Calculated properties

Task: estimate the r2SCAN+rVV10 result for polar orthorhombic (Pca21) HfO2 with Ca on 3.12% of the cation sites and W on 3.12% of the cation sites (stress-free, one quasi-random Hf30CaWO64 cell, lowest unconstrained path found for polarization reversal in 32 formula units) (remark: not checked against measurements; its saddle is one of uniform reversal).
Answer: ferroelectric switching energy barrier 55.4 meV per formula unit

Task: estimate the HSE06 on r2SCAN geometries result for an O atom (bonded to 2 In and 1 Zn; 1.52 Å from the defect) at interstitial H (charge +1; as a hydroxyl; nearest metals Zn at 2.2 Å, In at 2.5 Å, Zn at 2.5 Å, In at 2.5 Å and In at 2.6 Å) in amorphous In-Ga-Zn oxide (In:Ga:Zn = 5:1:6) (remark: such values missed their lab check; a learned potential made the glass).
Answer: C_Q (e²qQ/h) of ¹⁷O 4.18 MHz

Task: estimate the HSE06 hybrid DFT result for a gallium vacancy next to a substitutional zinc impurity at the gallium site in wurtzite GaN [P6<sub>3</sub>mc] (M<sub>tot</sub> = 2 μ_B at q = -2, M<sub>tot</sub> = 1 μ_B at q = -3, metastable state at q = -3) (remark: the pair isn't bound at some charges).
Answer: mass-weighted displacement ΔQ between charge states -2 and -3 1.68 amu^½ Å and max. atomic displacement, -2/-3 0.11 Å

Task: estimate the HSE06 hybrid DFT result for a Si atom (bonded to 2 O at 1.65 Å, 1 B at 1.98 Å and 1 Si at 2.41 Å; bonded to the added B; 0.5 Å into the amorphous SiO2 from the interface) at a Si dangling bond (backed by three Si, a centre of the Pb family) with B in place of the Si (charge 0; 1.2 Å into the Si from the interface) in a stack of SiO<sub>2</sub>/Si(001) (model 3) (remark: one small model of the interface).
Answer: ground-state intrinsic atomic orbital (IAO) charge on the silicon atom 1.18 e